At the r²SCAN level, a Si vacancy with added 4 H near the interface of pseudomorphic Si0.75Ge0.25 on Si(001) (3.4 Å into the Si0.75Ge0.25 from interface 1) (remark: one site in one model; this method missed its lab check) shows a Si-H bond length (charge state 0) of 1.469 Å, a harmonic Si-H stretch wavenumber (charge state 0) of 2299 cm-1, an anharmonic Si-H stretch wavenumber (charge state 0) of 2227 cm-1, a harmonic Si-D stretch wavenumber (charge state 0) of 1654 cm-1 and an anharmonic Si-D stretch wavenumber (charge state 0) of 1617 cm-1.
According to r²SCAN, a Si vacancy with added 4 H near the interface of SiO2 on Si(001) (model 2) (2.7 Å into the Si from interface 1) (remark: one site in one model; this method missed its lab check) has a Si-H bond length (charge state 0) of 1.491 Å, a harmonic Si-H stretch wavenumber (charge state 0) of 2181 cm-1, an anharmonic Si-H stretch wavenumber (charge state 0) of 2113 cm-1, a harmonic Si-D stretch wavenumber (charge state 0) of 1569 cm-1 and an anharmonic Si-D stretch wavenumber (charge state 0) of 1534 cm-1.